DFT results

LDA predicts that FeCo2 (space group No. 187) (pressure: 4 GPa) has a calculated band gap of 0.0 eV. LAK predicts that HfMoN2 (space group No. 164) has a calculated band gap of 0.0 eV. HSE06+D3(BJ) predicts that enargite-type copper thiophosphate has a calculated band gap of 2.3 eV. BLYP predicts that cubic perovskite rubidium cadmium trifluoride (in the KCdF3 lattice) has a calculated band gap of 3.2 eV.